{"compound": "Sr2MgRhO6", "space_group": "R-3, No. 148", "method": "DFT (PBEsol)", "heat of formation [eV atom⁻¹]": -2.09}
{"compound": "CdGaSbS", "space_group": "R3m, No. 160", "method": "r2SCAN meta-GGA", "heat of formation [eV atom⁻¹]": -0.50}
{"compound": "Nb2VPt", "space_group": "P42/mmc, No. 131", "system": "FM", "method": "DFT-LDA", "remark": "doubtful: it includes the strain energy of another functional's geometry", "heat of formation [eV atom⁻¹]": -0.36}
{"compound": "CdV2O4", "space_group": "Cmcm, No. 63", "method": "DFT (PBEsol)", "remark": "not the ground state", "heat of formation [eV atom⁻¹]": -1.91}
{"compound": "Fe4CoNi2", "space_group": "Fmm2, No. 42", "method": "DFT (PBEsol)", "heat of formation [eV atom⁻¹]": 0.02}
{"compound": "TiIr4Ge3", "space_group": "I4/mmm, No. 139", "method": "BEEF-vdW", "heat of formation [eV atom⁻¹]": -0.20}
{"compound": "Ca2ScTaO6", "space_group": "P4/mmm, No. 123", "method": "DFT-LDA", "remark": "doubtful: it includes the strain energy of another functional's geometry", "heat of formation [eV atom⁻¹]": -3.41}
{"compound": "FeNiPt6", "space_group": "I4/mmm, No. 139", "method": "r2SCAN meta-GGA", "heat of formation [eV atom⁻¹]": -0.20}